Q: What does r²SCAN on HSE06 geometries give for an Al$_\text{La}$-N$_\text{O}$ pair in A-type lanthanum sesquioxide (charge 0, spin 1/2, on the O site with 6 La at a mean 2.73 Å, about Cs symmetry, nucleus: O with 4 La at 2.36 to 2.48 Å, 4.75 Å from the atom with the most spin) (remark: this charge is never the stable one)?
A: The oxygen-17 quadrupole coupling constant (QCC) is -0.57 MHz and the N↑ − N↓ in the atom's Voronoi cell is 0.023 electrons.

Q: What does HSE06 hybrid DFT give for Cu$_\text{Ge}$ in tetragonal germanium(IV) oxide (charge -2, spin 1/2, about C2h symmetry, nucleus: O with 2 Ge at 1.80 to 1.81 Å and 1 Cu at 2.00 Å, 2.0 Å from the atom with the most spin, mean of 2 alike) (remark: the sign means little, as η is near 1)?
A: The oxygen-17 quadrupole coupling constant (QCC) is -7.20 MHz and the EFG asymmetry parameter η is 0.92.

Q: What does r²SCAN on HSE06 geometries give for a Nb$_\text{Sn}$-Va$_\text{Sn}$ pair in rutile tin(IV) oxide [P4$_2$/mnm] (charge -2, spin 1/2, about C1 symmetry, nucleus: O with 2 Sn at 2.06 to 2.10 Å, with the most spin)?
A: The oxygen-17 quadrupole coupling constant (QCC) is -12.8 MHz and the N↑ − N↓ in the atom's Voronoi cell is 0.841 electrons.

Q: What does r²SCAN on HSE06 geometries give for Se$_\text{O}$ in baddeleyite (zirconium(IV) oxide) (charge +1, spin 1/2, on the O site with 3 Zr at a mean 2.09 Å, about C1 symmetry, nucleus: O with 4 Zr at 2.14 to 2.36 Å, 2.96 Å from the atom with the most spin) (remark: this charge is never the stable one)?
A: The oxygen-17 quadrupole coupling constant (QCC) is -0.86 MHz and the N↑ − N↓ in the atom's Voronoi cell is 0.019 electrons.

Q: What does PBEsol on HSE06 geometries give for an Al$_\text{Hf}$-Si$_\text{Hf}$ pair in o-hafnium(IV) oxide [Pca2$_1$] (charge 0, spin 1/2, about C1 symmetry, nucleus: O with 1 Si at 1.67 Å and 2 Hf at 2.22 to 2.33 Å, 2.67 Å from the atom with the most spin) (remark: a lower, rearranged state exists; the electron may be partly the host's own; the sign means little, as η is near 1)?
A: The oxygen-17 quadrupole coupling constant (QCC) is 4.12 MHz.

Q: What does r²SCAN on HSE06 geometries give for Rh$_\text{Hf}$ in HfZrO$_4$ (hafnium zirconate) [Pc] (polar orthorhombic phase, Hf and Zr in alternate (001) planes, charge +1, spin 1, about C1 symmetry, nucleus: O with 1 Rh at 1.80 Å, 1 Hf at 2.48 Å and 1 Zr at 2.51 Å, 1.8 Å from the atom with the most spin)?
A: The oxygen-17 quadrupole coupling constant (QCC) is 2.14 MHz and the N↑ − N↓ in the atom's Voronoi cell is 0.569 electrons.

Q: What does r²SCAN on HSE06 geometries give for an O$_\text{C}$-S$_\text{C}$ pair in 4H-carborundum (4H polytype, charge +1, spin 1/2, on the hexagonal site of C and the hexagonal site of C, about C1 symmetry, nucleus: O with 3 Si at 1.77 to 1.87 Å, part of the defect, 1.81 Å from the atom with the most spin) (remark: probably depends on the cell's size; sensitive to the k-mesh)?
A: The oxygen-17 quadrupole coupling constant (QCC) is 6.49 MHz and the N↑ − N↓ in the atom's Voronoi cell is 0.025 electrons.

Task: estimate the r²SCAN on HSE06 geometries result for a Ti$_\text{Mg}$-Va$_\text{Mg}$ pair in MgO (magnesium monoxide) [Fm$\bar{3}$m] (charge +2, spin 1, about C2v symmetry, nucleus: O with 6 Mg at 2.07 to 2.13 Å, 2.96 Å from the atom with the most spin, mean of 2 alike) (remark: HSE06, which gave the structure, may spread the hole too far).
Answer: oxygen-17 quadrupole coupling constant (QCC) -0.56 MHz and N↑ − N↓ in the atom's Voronoi cell 0.029 electrons

Task: estimate the r²SCAN on HSE06 geometries result for a La$_\text{Zr}$-Va$_\text{O}$ pair in zircon (ZrSiO$_4$) (charge 0, spin 1/2, about Cs symmetry, nucleus: O with 1 Si at 1.61 Å, 1 Zr at 2.18 Å and 1 La at 2.31 Å, 5.7 Å from the atom with the most spin) (remark: this charge is never the stable one).
Answer: oxygen-17 quadrupole coupling constant (QCC) -2.66 MHz and N↑ − N↓ in the atom's Voronoi cell 0.005 electrons

Task: estimate the r²SCAN on HSE06 geometries result for a Ga$_\text{Al}$-Zn$_\text{Al}$ pair in alpha-aluminum(III) oxide [R$\bar{3}$c] (charge 0, spin 1/2, about C1 symmetry, nucleus: O with 4 Al at 1.87 to 2.01 Å, 2.52 Å from the atom with the most spin) (remark: HSE06, which gave the structure, may spread the hole too far).
Answer: oxygen-17 quadrupole coupling constant (QCC) -1.06 MHz and N↑ − N↓ in the atom's Voronoi cell 0.107 electrons

Task: estimate the r²SCAN on HSE06 geometries result for F on O's site next to Hf on Si's site in α-quartz SiO2 [P3221] (charge 0, spin 1/2, about C1 symmetry, nucleus: O with 2 Si at 1.62 Å, 1.62 Å from the atom with the most spin, the higher in isotropic coupling's size of 2 such) (remark: this charge is never the stable one).
Answer: oxygen-17 quadrupole coupling constant (QCC) -4.56 MHz and N↑ − N↓ in the atom's Voronoi cell 0.107 electrons

Q: What does r²SCAN on HSE06 geometries give for an Al$_\text{Y}$-Va$_\text{O}$ pair in C-type yttrium sesquioxide (charge -1, spin 1/2, on the Y site with 6 O at a mean 2.28 Å, about C1 symmetry, nucleus: O with 4 Y at 2.25 to 2.31 Å, 4.16 Å from the atom with the most spin)?
A: The oxygen-17 quadrupole coupling constant (QCC) is -0.84 MHz and the N↑ − N↓ in the atom's Voronoi cell is 0.026 electrons.

Task: estimate the r²SCAN on HSE06 geometries result for a Be$_\text{Ga}$-Va$_\text{O}$ pair in monoclinic gallium sesquioxide (charge 0, spin 1/2, on the Ga site with 4 O at a mean 1.84 Å and the O site with 3 Ga at a mean 1.91 Å, about Cs symmetry, nucleus: O with 4 Ga at 1.87 to 2.11 Å, 2.01 Å from the atom with the most spin, mean of 2 alike) (remark: this charge is never the stable one).
Answer: oxygen-17 quadrupole coupling constant (QCC) -2.08 MHz and N↑ − N↓ in the atom's Voronoi cell 0.040 electrons

Task: estimate the r²SCAN on HSE06 geometries result for Al on Si's site next to F on O's site in HfSiO4 [I41/amd] (charge +1, spin 1/2, about C1 symmetry, nucleus: O with 1 Si at 1.63 Å and 2 Hf at 2.11 to 2.32 Å, 2.79 Å from the atom with the most spin).
Answer: oxygen-17 quadrupole coupling constant (QCC) 2.57 MHz and N↑ − N↓ in the atom's Voronoi cell 0.046 electrons

Q: What does r²SCAN on HSE06 geometries give for Os on Ti's site in tetragonal SrTiO3 [I4/mcm] (charge +2, spin 1, about C1 symmetry, nucleus: O with 1 Os at 1.93 Å, 1 Ti at 2.06 Å and 2 Sr at 2.74 to 2.77 Å, 1.93 Å from the atom with the most spin) (remark: some of the distortion may be the host's own)?
A: The oxygen-17 quadrupole coupling constant (QCC) is -4.41 MHz and the N↑ − N↓ in the atom's Voronoi cell is 0.167 electrons.